{"compound": "AlN:C (P6₃mc) with [C] = 6.7×10²⁰ cm⁻³ (1.39% of Al sites)", "system": "supercell with periodic neutral dopants, lattice constants from r2SCAN for the undoped host, m site, no spin-orbit", "method": "TASK on r²SCAN geometries", "remark": "not checked against measurements; another form is close in energy, and other methods may prefer it", "calculated first moment of the majority-spin C p-derived in-gap band, measured from the VBM [eV]": 2.99, "calculated lowest energy of the majority-spin C p-like state in the forbidden gap, measured from the valence-band maximum [eV]": 2.98, "calculated top of the majority-spin C p level in the gap above the valence band edge [eV]": 3.00, "majority-spin C p gap-state occupancy [%]": 100, "C site projection of the spin-majority C p-derived gap state [%]": 52}